- RbBr2 (C2/m): r2SCAN+rVV10 density 3.88 g/cm³, energy above competing phases 48 meV/atom, cohesive energy 2.59 eV/atom
- CaMgIn6 (Fm-3m): PBEsol magnetic moment 0.00 μB/atom
- MoRe (Pm-3m): r²SCAN formation energy 0.07 eV/atom
- Zr3Ru2Rh4B6 (P1): r²SCAN density 8.84 g/cm³, energy above competing phases 105 meV/atom, cohesive energy 6.60 eV/atom, states at Fermi level 0.55 per eV per atom